DFT results

Ba2SnBi2 [Cmc21, #36] / HSE / atomic volume: 40.4 Å³/atom